Computed values

Ni₃InAs (space group Pbcm, No. 57); DFT-r2SCAN; mass density: 8.88 g/cm³
Fe₂NiPdN (space group P4/mmm, No. 123); DFT-r2SCAN (remark: elastically unstable); mass density: 8.60 g/cm³
Sr₂PtTiO₆ (space group I4/m, No. 87); DFT-r2SCAN; mass density: 7.06 g/cm³
CaFeTaO₅ (space group C2/c, No. 15); r2SCAN+U (remark: elastically unstable); mass density: 5.60 g/cm³